amorphous InGaZnO4 (a-InGaZnO4), O atom (bonded to 1 In, 1 Ga and 1 Zn; 2.98 Å from the defect) at an O vacancy holding one H (charge +1; as H on metal; the missing O was bonded to 1 In, 1 Ga and 1 Zn; nearest metals Zn at 2.0 Å, Ga at 2.0 Å, In at 2.5 Å, Ga at 2.7 Å and Ga at 3.1 Å) by LAK on r2SCAN geometries (remark: such values missed their lab check; a learned potential made the glass) → ¹⁷O quadrupole coupling C_Q (eQV_zz/h) -3.50 MHz